Simulation summary

## hexagonal InS₂Sc (112̄0) surface in P6₃/mmc, 9.2 Å film
rMS-RPBEl results
ionization potential (IP): 4.04 eV

## MgCd2Hg2S5 in Imm2, (100) surface, 8.2 Å film
BEEF-vdW results
ionization potential (IP): 6.11 eV

## monoclinic Ga₂In₂SSe₃ in Pm, two-dimensional crystal, 2 layers
HSEsol results
remark: doubtful
ionization potential (IP): 6.31 eV

## CsO3 in P21/c, (001) surface, 3.9 Å film
TASK results
remark: doubtful: the cells may differ in a second way, such as a distortion that only some of them made, so their differences needn't come from the stated change
ionization potential (IP): 3.71 eV

## monoclinic CaK₂S₄Sn₂ (100) surface in C2/m, 6.5 Å film
WC results
ionization potential (IP): 3.83 eV

## monoclinic CoPTe (010) surface in P2₁/c, 11.5 Å film
HSE06 results
ionization potential (IP): 5.01 eV

## Mg2CdS3 in Fdd2, (010) surface, 12.1 Å film
HLE17 results
ionization potential (IP): 7.60 eV

## orthorhombic F₂IKO₂ (100) surface in Pca2₁, 4.1 Å film
vdW-DF results
ionization potential (IP): 6.86 eV

## rhombohedral AuGaS₂ (112̄0) surface in R3̄m, 5.4 Å film
optPBE-vdW results
remark: doubtful: the cell's symmetry or starting geometry may have kept it from a lower structure
ionization potential (IP): 6.11 eV

## hexagonal MoTe₂ in P6₃mc, two-dimensional crystal, 2 layers
rVV10 results
ionization potential (IP): 4.98 eV
experiment: MoTe2 (P63/mmc): ionisation energy 4.9 eV ((0001) face, photoemission)

## tetragonal AlPo₂Tl (101) surface in I4/mcm, 10.7 Å film
r2SCAN results
ionization potential (IP): 4.98 eV

## orthorhombic SiTe in Cmc2₁, two-dimensional crystal, 1 layer
rVV10 results
ionization potential (IP): 4.49 eV

## monoclinic Bi₂Sb₄Se₃Te₆ in Cm, two-dimensional crystal, 1 layer
r²SCAN+D3(BJ)-ATM results
remark: doubtful
ionization potential (IP): 5.25 eV

## trigonal C₃Si₅ (112̄0) surface in P3m1, 6.3 Å film
HSE03 results
ionization potential (IP): 4.77 eV

## YNbIr2Sb2 in Pmn21, (010) surface, 9.0 Å film
HSE06 results
ionization potential (IP): 3.49 eV

## rhombohedral Br₃LiSn (112̄0) surface in R3c, 7.2 Å film
HSE06 results
ionization potential (IP): 6.67 eV

## rhombohedral MgN₂Ti (101̄0) surface in R3̄m, 3.5 Å film
r2SCAN results
ionization potential (IP): 4.05 eV

## orthorhombic HgS₂Zn (010) surface in Pmc2₁, 6.9 Å film
HSEsol results
ionization potential (IP): 6.34 eV

## 14H-I₂Pb, two-dimensional crystal, 1 layer
HISS results
ionization potential (IP): 7.18 eV

## monoclinic Hg₂S₃SeZn₂ (010) surface in Cm, 4.0 Å film
r2SCAN results
ionization potential (IP): 6.14 eV

## monoclinic Cd₃PbS₄ (010) surface in Cm, 6.3 Å film
LDA results
ionization potential (IP): 5.32 eV

## orthorhombic Cd₂MgSSe₂ (100) surface in Immm, 7.8 Å film
TPSS results
ionization potential (IP): 5.19 eV

## FrSnTe3 in P-1, (001) surface, 7.1 Å film
optB86b-vdW results
ionization potential (IP): 3.71 eV

## trigonal K₅P₂Rb (112̄0) surface in P3m1, 8.5 Å film
r²SCAN+D3(BJ)-ATM results
ionization potential (IP): 2.11 eV